First-principles data

| formula | symmetry | method | E_form [eV per atom] |
|---|---|---|---|
| MnRhSi | P-62m | DFT-r2SCAN | -0.72 |
| Rb2Pd3S4 | Fddd, orthorhombic | r²SCAN+rVV10 | -0.85 |
| K2CoI4 | P2_1, monoclinic | r²SCAN+U | -1.13 |
| V2CrBC2 | Cmcm, orthorhombic | DFT-PBE | -0.52 |